Simulation summary

With r2SCAN+rVV10 with HSE06 band edges, we obtain for a zinc antisite on the selenium site in ordered Mg0.75Zn0.25Se in P-43m, #215 (remark: further charges may be stable) a trap level Et − Ev (2+/+) of 1.88 eV, a trap depth Ec − Et (2+/+) of 1.37 eV, a trap level Et − Ev (+/0) of 2.07 eV, a donor ionization energy (+/0) of 1.18 eV, an acceptor ionization energy (0/-) of 3.12 eV and a trap depth Ec − Et (0/-) of 0.13 eV.